{"formula": "Ga on Sn's site beside a vacancy of S in free-standing monolayer 1T-SnS2", "xc": "dielectric-dependent range-separated hybrid r2SCAN", "most stable charge state for EF at midgap [e]": 1, "highest thermodynamically stable charge state [e]": 1, "most negative thermodynamically stable charge [e]": -1}
{"formula": "substrate-free 1L 2H-WS₂ with one As adatom", "xc": "HSE", "remark": "a charge is only barely stable", "most stable charge state for EF at midgap [e]": 0.00, "highest thermodynamically stable charge state [e]": 1, "most negative thermodynamically stable charge [e]": -1}